Simulation summary

Compound & Space group & System & Theory & Result \\
\hline
CoCrRuSi & F4̄3m & - & PBEsol & density of states within about 0.2 eV of the Fermi level 0.572 states/eV per atom; mean Fermi velocity 1.978 10⁵ m/s; spin polarisation near the Fermi level 99.44 %; shear modulus (Hill average) 79.22 GPa; Young's modulus (Hill average) 215.8 GPa; elastic constant C11 309.2 GPa \\
Mo₂TaW₃ & Cm & -3% uniaxial strain along [010] & CHGNet 0.3.0 (machine-learned potential) & volume 16.3 Å³ per atom \\
CuRu₂ & P4/mmm & - & PBE & density 9.454 g/cm³; mean distance to the nearest neighbour 2.495 Å; lattice constant a 4.317 Å; lattice constant c 2.504 Å; mean distance from the Ru site to its 4 nearest neighbours 2.495 Å \\
GeO₆Si₂ & C222 & - & PBE+D3(BJ) & mean electron effective mass 0.54 electron masses \\